First-principles data

formula; space group; functional; calculated band gap (including any spin-orbit correction) minus the self-trapped electron level depth [eV]
ZnWO4; P2/c; derived from HSE06, and from the study of self-trapping (r2SCAN, with the carrier's self-interaction removed), with any spin-orbit correction; 3.84